## rutile germania, cadmium replacing germanium (Cd(Ge)), charge -1, spin 1/2, about D2h symmetry, nucleus: Ge with 6 O at 1.87 to 1.91 Å, 5.76 Å from the atom with the most spin, mean of 2 alike
DD-PBE0 on HSE06 geometries results
net unpaired spin inside the atomic Voronoi polyhedron: 0.000 electrons

## zinc-blende SiGe, chromium replacing silicon (Cr(Si)), an ordered alloy, charge -1, spin 3/2, about C3v symmetry, nucleus: Si with 4 Ge at 2.37 to 2.41 Å, 3.87 Å from the atom with the most spin, mean of 3 alike
HSE06 hybrid DFT results
remark: may be spin-contaminated
net unpaired spin inside the atomic Voronoi polyhedron: -0.003 electrons
s-orbital spin population in the atom's PAW sphere: 0.001 electrons
p-projected spin magnetization within the atom's PAW sphere: -0.004 electrons

## α-germanium, manganese in an interstitial position (Mn(i)), at the measured lattice, charge +2, spin 5/2, about Td symmetry, nucleus: Ge with 4 Ge at 2.45 to 2.53 Å and 1 Mn at 2.88 Å, 2.88 Å from the atom with the most spin, mean of 6 alike
DD-PBE0 on HSE06 geometries results
net unpaired spin inside the atomic Voronoi polyhedron: 0.036 electrons

## wurtzite aluminum nitride, vanadium replacing aluminum, charge -1, spin 3/2, about C1 symmetry, nucleus: V with 4 N at 2.06 to 2.11 Å, part of the defect and with the most spin
HSE06 hybrid DFT results
net unpaired spin inside the atomic Voronoi polyhedron: 2.565 electrons
s-orbital spin population in the atom's PAW sphere: 0.018 electrons
p-projected spin magnetization within the atom's PAW sphere: 0.035 electrons
d contribution to the site's PAW-sphere spin magnetisation: 2.387 electrons

## C-type yttria, hafnium replacing yttrium (Hf(Y)), charge 0, spin 1/2, on the Y site with 6 O at a mean 2.28 Å, about C1 symmetry, nucleus: Y with 6 O at 2.24 to 2.38 Å, 3.81 Å from the atom with the most spin
r2SCAN on HSE06 geometries results
net unpaired spin inside the atomic Voronoi polyhedron: 0.127 electrons

## ferroelectric orthorhombic hafnia, silicon–titanium defect pair (Si(Hf)–Ti(Hf)), charge +1, spin 1/2, about C1 symmetry, nucleus: Ti with 6 O at 1.84 to 2.24 Å, part of the defect, 5.13 Å from the atom with the most spin
HSE06 hybrid DFT results
remark: a lower, rearranged state exists; the electron may be partly the host's own
net unpaired spin inside the atomic Voronoi polyhedron: 0.000 electrons

## zinc-blende gallium(III) arsenide [F-43m], boron–vacancy defect pair (B(Ga)–v(Ga)), charge -1, spin 1, about Cs symmetry, nucleus: Ga with 4 As at 2.44 to 2.50 Å, 4.32 Å from the atom with the most spin, mean of 2 alike
HSE06 hybrid DFT results
net unpaired spin inside the atomic Voronoi polyhedron: 0.009 electrons
s-orbital spin population in the atom's PAW sphere: -0.002 electrons
p-projected spin magnetization within the atom's PAW sphere: 0.001 electrons
d contribution to the site's PAW-sphere spin magnetisation: 0.005 electrons

## m-zirconium dioxide, chlorine–gallium defect pair (Cl(O)–Ga(Zr)), charge -1, spin 1/2, on the O site with 3 Zr at a mean 2.09 Å, about C1 symmetry, nucleus: Zr with 7 O at 2.05 to 2.30 Å, 3.29 Å from the atom with the most spin
HSE06 hybrid DFT results
remark: this charge is never the stable one
net unpaired spin inside the atomic Voronoi polyhedron: 0.039 electrons
s-orbital spin population in the atom's PAW sphere: 0.003 electrons
d contribution to the site's PAW-sphere spin magnetisation: 0.027 electrons

## 4H-silicon carbide, gallium–hydrogen defect pair (Ga(Si)–H(i)), 4H polytype, charge -1, spin 1/2, on the quasi-cubic site of Si, about Cs symmetry, nucleus: Si with 4 C at 1.89 to 1.91 Å and 1 H at 2.00 Å, 2.0 Å from the atom with the most spin
DD-PBE0 on HSE06 geometries results
remark: this charge is never the stable one
net unpaired spin inside the atomic Voronoi polyhedron: 0.016 electrons

## diamond cubic silicon [Fd-3m], indium–selenium defect pair (In(Si)–Se(Si)), charge 0, spin 1/2, about C3v symmetry, nucleus: Si with 4 Si at 2.36 Å, 4.49 Å from the atom with the most spin, mean of 3 alike
DD-PBE0 on HSE06 geometries results
remark: probably depends on the cell's size
net unpaired spin inside the atomic Voronoi polyhedron: 0.001 electrons

## HZO (HfZrO4) [Pc], aluminum–tantalum defect pair (Al(Zr)–Ta(Hf)), polar orthorhombic phase, Hf and Zr in alternate (001) planes, charge -1, spin 1/2, about C1 symmetry, nucleus: Ta with 7 O at 2.01 to 2.29 Å, part of the defect and with the most spin
DD-PBE0 on HSE06 geometries results
net unpaired spin inside the atomic Voronoi polyhedron: 0.670 electrons

## beta-gallium(III) oxide, germanium–magnesium defect pair (Ge(Ga)–Mg(Ga)), charge +1, spin 1/2, on the Ga site with 4 O at a mean 1.84 Å and the Ga site with 6 O at a mean 2.00 Å, about C1 symmetry, nucleus: Ga with 4 O at 1.82 to 1.91 Å, 3.27 Å from the atom with the most spin
r2SCAN on HSE06 geometries results
net unpaired spin inside the atomic Voronoi polyhedron: -0.004 electrons

## zinc-blende InP [F-43m], P on In's site next to Si on In's site, charge +2, spin 1/2, about Cs symmetry, nucleus: P with 1 P at 2.25 Å and 3 In at 2.63 to 2.66 Å, 4.29 Å from the atom with the most spin
r2SCAN on HSE06 geometries results
net unpaired spin inside the atomic Voronoi polyhedron: 0.076 electrons

## rock-salt magnesia, gallium–scandium defect pair (Ga(Mg)–Sc(Mg)), charge -1, spin 1/2, about C2v symmetry, nucleus: Sc with 6 O at 2.15 to 2.32 Å, part of the defect and with the most spin
PBEsol on HSE06 geometries results
remark: not a gapped ground state in this method
net unpaired spin inside the atomic Voronoi polyhedron: 0.480 electrons

## rutile TiO2 [P42/mnm], Ni on Ti's site, charge +1, spin 1/2, about C1 symmetry, nucleus: Ni with 6 O at 1.85 to 1.89 Å, part of the defect, 1.85 Å from the atom with the most spin
HSE06 hybrid DFT results
remark: this charge is never the stable one; the ground state is unsure
net unpaired spin inside the atomic Voronoi polyhedron: -0.025 electrons
s-orbital spin population in the atom's PAW sphere: -0.003 electrons
p-projected spin magnetization within the atom's PAW sphere: -0.005 electrons
d contribution to the site's PAW-sphere spin magnetisation: -0.020 electrons

## α-quartz SiO2 [P3221], Sn on Si's site next to Zr on Si's site, charge +1, spin 1/2, about C1 symmetry, nucleus: Si with 4 O at 1.61 to 1.62 Å, 4.73 Å from the atom with the most spin
PBEsol on HSE06 geometries results
net unpaired spin inside the atomic Voronoi polyhedron: 0.000 electrons

## hexagonal lanthana [P-3m1], iron replacing lanthanum (Fe(La)), charge 0, spin 5/2, about C3v symmetry, nucleus: La with 7 O at 2.33 to 2.74 Å, 3.36 Å from the atom with the most spin, mean of 3 alike
r2SCAN on HSE06 geometries results
net unpaired spin inside the atomic Voronoi polyhedron: 0.002 electrons

## zinc-blende GaP [F-43m], Hf on Ga's site, charge -1, spin 1, about C3v symmetry, nucleus: P with 4 Ga at 2.35 to 2.36 Å, 5.98 Å from the atom with the most spin, mean of 6 alike
HSE06 hybrid DFT results
net unpaired spin inside the atomic Voronoi polyhedron: 0.009 electrons
s-orbital spin population in the atom's PAW sphere: 0.001 electrons
p-projected spin magnetization within the atom's PAW sphere: 0.002 electrons
d contribution to the site's PAW-sphere spin magnetisation: 0.001 electrons